{"compound": "2H-YCuO2", "space_group": "No. 194", "system": "point defect H_O, 1 of 16 replaced", "method": "vdW-DF2", "remark": "doubtful: it includes the strain energy of another functional's geometry", "substitutional energy [eV]": 6.06}
{"compound": "KTlInF7", "space_group": "Amm2", "method": "HSE06", "calculated VBM–CBM gap [eV]": 4.65}